compound & space group & method & mass density [g/cc] & average nearest-neighbor distance ⟨dNN⟩ [Å] & a-axis length [Å] & unit-cell edge length c [Å] & average distance from the Se site to its 2 nearest neighbors [Å] \\
\hline
ZnPbSe2 & P4mm, No. 99 & r2SCAN & 6.716 & 2.657 & 5.079 & 4.127 & 2.540 \\